Simulation summary

Within HSE06 + SOC, Ca$_2$Sb$_2$S$_5$ (space group P2$_1$/c) is found to have a 900 K conductivity-to-relaxation-time ratio (undoped) of 4.2e-05 ×10¹⁸ per Ω m s.

Within r²SCAN + SOC, PtK$_2$As$_2$ (space group Cmcm) (remark: The undoped crystal's own electrons and holes change the coefficient by 10 μV/K or more up to 10¹⁸ per cm³ at 300 K, up to 10²⁰ at 600 K and up to 10²⁰ at 900 K, and the second set's often at heavier doping and lower temperature too. Those values, of which some even have their sign reversed, hang on the gap, and on giving electrons and holes the same relaxation time. r2SCAN usually makes a gap too narrow) is found to have a relaxation-time-normalized electrical conductivity of the undoped crystal parallel to the c axis at 300 K of 0.041 ×10¹⁸ per Ω m s.

Within HSE06 + SOC, SnCuYSe$_2$S (space group Cmcm) is found to have a σ$_a$/τ (undoped, 900 K) of 9.3e-05 ×10¹⁸ per Ω m s, a relaxation-time-normalized electrical conductivity of the undoped crystal parallel to the b axis at 900 K of 7.7e-05 ×10¹⁸ per Ω m s and a relaxation-time-normalized electrical conductivity of the undoped crystal parallel to the c axis at 900 K of 2.4e-05 ×10¹⁸ per Ω m s.

Within r²SCAN + SOC, HfZnBa$_2$S$_5$ (space group Cmc2$_1$) (remark: The undoped crystal's own electrons and holes change the coefficient by 10 μV/K or more up to 10¹⁸ per cm³ at 900 K, and the second set's often at heavier doping and lower temperature too. Those values hang on the gap, and on giving electrons and holes the same relaxation time. r2SCAN usually makes a gap too narrow. HSE06 gives these bands a gap of 1.90 eV) is found to have a 600 K conductivity-to-relaxation-time ratio (undoped) of 1.4e-05 ×10¹⁸ per Ω m s.